Calculations on RbNaMg2As2 (P4mm) with WC yield an electron band mass of 0.12 mₑ.
With PBEsol, we obtain for Ba4Li3AgSb4 (Imm2) (remark: doubtful) an electron band mass of 0.31 mₑ.
With HSE06, we obtain for BeZnTe2 (Pmc21) an electron band mass of 0.31 mₑ.
With r2SCAN+D3(BJ), we obtain for KHI2 (R-3m) an electron band mass of 0.60 mₑ.
With rVV10, we obtain for In5GaSe6 (Cm) an electron band mass of 0.11 mₑ.
Calculations on Sr3SbBr3 (Pm-3m) with LDA yield an electron band mass of 0.39 mₑ.
Calculations on Sr4O2IBr3 (Cm) with r2SCAN+D3(BJ) yield an electron band mass of 0.35 mₑ.
With TASK, we obtain for PdGa2F6 (Fm-3m) an electron band mass of 2.38 mₑ.
Calculations on ZnAlAsSe (R3m) with MVS yield an electron band mass of 0.35 mₑ.
With LDA, we obtain for magnesite (MgCO3) (R-3c) (+1.5% biaxial strain in the (0001) plane) an electron band mass of 1.20 mₑ.
With HSE06, we obtain for Cd2MnSe3 (P63mc) (remark: not the ground state) an electron band mass of 0.12 mₑ.
With mBEEF, we obtain for Cd4SSeTe2 (R3m) an electron band mass of 0.11 mₑ.
With AM05, we obtain for NaLiZnSe2 (P3m1) an electron band mass of 0.14 mₑ.
Calculations on Cs4KH5 (R-3m) with r2SCAN+SOC (remark: doubtful) yield an electron band mass of 0.50 mₑ.
With r²SCAN, we obtain for KBC (P63/mmc) an electron band mass of 0.30 mₑ.
Calculations on PbSb2O6-type CaSb2O6 (P-31m) (-4.5% biaxial strain in the (0001) plane) with mBJ yield an electron band mass of 0.60 mₑ.